harmonic transition-state theory on r²SCAN+rVV10//rev-vdW-DF2 gives the reaction Ru(PhEt)(chd)* → Ru(cyclo[C(CHCH3)CHCHCHCHCH])(chd)* + H* on Ru(10-11) (PhEt: ethylbenzene, chd: 1,3-cyclohexadiene) (remark: the same calculation in rev-vdW-DF2 missed its lab check on barriers) a lg(k_fwd/s⁻¹) at 200 °C of 11.1, a lg(k_fwd/s⁻¹) at 300 °C of 11.5, a lg(k_fwd/s⁻¹) at 400 °C of 11.7, a log10 of the reverse rate constant in s⁻¹ at 300 °C, per site at unit coverages of -22.9 and a log10 of the reactive sticking coefficient at 300 °C of 0.0.
harmonic transition-state theory on optB88-vdW//rev-vdW-DF2 gives MoO2F2(ads) → MoO2F(ads) + F(ads) on Mo(110) at a B precoverage of 23.2 nm⁻² (slab cell with a surface area of 1.12 nm²) (remark: the same calculation in rev-vdW-DF2 missed its lab check on clean surfaces' barriers; may be too fast, as any rise to the separated fragments isn't counted) a lg(k_fwd/s⁻¹) at 200 °C of 9.1, a lg(k_fwd/s⁻¹) at 300 °C of 9.6, a lg(k_fwd/s⁻¹) at 400 °C of 10.0 and a log10 of the reactive sticking coefficient at 300 °C of -2.5.
harmonic transition-state theory on r²SCAN+rVV10//rev-vdW-DF2 predicts that the dissociation of adsorbed IrH(PF3)4 into adsorbed Ir(PF3)4 and H on Ir(111) (remark: the same calculation in rev-vdW-DF2 missed its lab check on barriers; no saddle, as the path falls straight to the products; further bonds break past the saddle) has a lg(k_fwd/s⁻¹) at 200 °C of 13.0, a lg(k_fwd/s⁻¹) at 300 °C of 12.9, a lg(k_fwd/s⁻¹) at 400 °C of 12.7, a log10 of the reverse rate constant in s⁻¹ at 300 °C, per site at unit coverages of -1.8 and a log10 of the reactive sticking coefficient at 300 °C of 0.0.
harmonic transition-state theory on rev-vdW-DF2 predicts that the dissociation of adsorbed CCO into adsorbed C2 and O on O-precovered Rh(111) (7.9 O atoms per nm²) (slab cell with a surface area of 1.01 nm²) (remark: this method missed its lab check on clean surfaces' barriers; the layer rearranges into a higher form than its reference, and a lower one may exist; the search may have missed a lower arrangement of the layer) has a lg(k_fwd/s⁻¹) at 200 °C of -25.3, a lg(k_fwd/s⁻¹) at 300 °C of -18.9, a lg(k_fwd/s⁻¹) at 400 °C of -14.3 and a log10 of the reverse rate constant in s⁻¹ at 300 °C, per site at unit coverages of 6.2.